First-principles data

FePt4 [I4/m] | EAM (force field) | Hill shear modulus: 74.38 GPa | E$_{Hill}$: 205.1 GPa | c$_{11}$: 362.6 GPa | c$_{12}$: 231.1 GPa | c$_{13}$: 249.9 GPa | c$_{33}$: 356.1 GPa
Ru$_2$AlP [No. 123] | PET-MAD-S 1.6 (machine-learned potential) | Hill shear modulus: 110.1 GPa | E$_{Hill}$: 282.4 GPa | c$_{11}$: 431.4 GPa | c$_{12}$: 117.1 GPa | c$_{13}$: 127.7 GPa | c$_{33}$: 347.6 GPa
CaCdF$_4$ [No. 59], superlattice, 2/2 stacking | DFT (PBEsol) | Hill shear modulus: 35.95 GPa | E$_{Hill}$: 95.93 GPa | ν$_H$: 0.334 | longitudinal sound velocity v$_l$ (polycrystalline): 5.482 km/s | polycrystalline transverse sound velocity: 2.735 km/s | Debye characteristic temperature from elastic data: 386.9 K
NaLu$_2$NbO$_6$ [No. 146] | DFT (PBEsol) | Hill shear modulus: 56.19 GPa | E$_{Hill}$: 143.9 GPa | c$_{11}$: 218.0 GPa | c$_{12}$: 103.6 GPa | c$_{13}$: 54.91 GPa